Calculated properties

When orthorhombic Mg1 S3 Se1 Y2 (No. 63) is calculated with r2SCAN, the density is 3.10 g/cm3, the formation energy ΔEcp relative to the most competing phases is 97 meV atom⁻¹ and the crystal binding energy relative to isolated atoms is 5.10 eV/atom. When orthorhombic Ba2 Ge2 Ti1 (No. 72) is calculated with r2SCAN, the volume per atom is 32.5 A^3/atom. When monoclinic I7 Nb2 (No. 5) is calculated with r2SCAN+rVV10, the calculated direct band gap is 0.37 eV. We ran PBE on orthorhombic Al2 Ge2 La3 (No. 71) and found that its volume per atom is 26.3 A^3/atom.